Computed values

1. orthorhombic Sr3Ca2Au in Immm, No. 71: DFT-r2SCAN electronic DOS at the Fermi energy 0.78 per eV per atom
2. tetragonal Y2IrCu in P4/mmm, No. 123: DFT-r2SCAN electronic DOS at the Fermi energy 0.58 per eV per atom
3. monoclinic SrPtAuBi2 in P21/m, No. 11: r2SCAN+rVV10 electronic DOS at the Fermi energy 0.32 per eV per atom
4. orthorhombic Mg2Pd5Au in Pbam, No. 55: DFT-r2SCAN electronic DOS at the Fermi energy 0.73 per eV per atom
5. Ba4IrSe in C2/m: r2SCAN+rVV10 electronic DOS at the Fermi energy 0.51 per eV per atom
6. hexagonal LaPd6Si4 in P-6m2, No. 187: DFT-r2SCAN electronic DOS at the Fermi energy 0.40 per eV per atom
7. La2Co2Si in C2/c: DFT-r2SCAN electronic DOS at the Fermi energy 0.30 per eV per atom
8. triclinic Mn2CuZn9 in P-1, No. 2: DFT-r2SCAN electronic DOS at the Fermi energy 0.36 per eV per atom